Simulation summary

Calculations on HfCl4 adsorbed on a full inhibitor layer of 1,3-diisopropylimidazol-2-ylidene (bound by IiPr → C9H15N2* + ½ H2; 1.9 per nm²), less one molecule per cell, on bare (0001) face of ruthenium (simulation cell cross-section 1.57 nm²) with r²SCAN+rVV10 yield a shortest adsorbate–surface Cl–Ru distance (Cl of the adsorbate, Ru of the surface) of 2.50 Å, a shortest adsorbate–surface Hf–Ru distance (Hf of the adsorbate, Ru of the surface) of 2.51 Å, a height of the precursor Hf atom above the topmost heavy atom of the undisturbed layer of -1.8 Å and a net Bader charge on the adsorbed molecule of -0.58 e.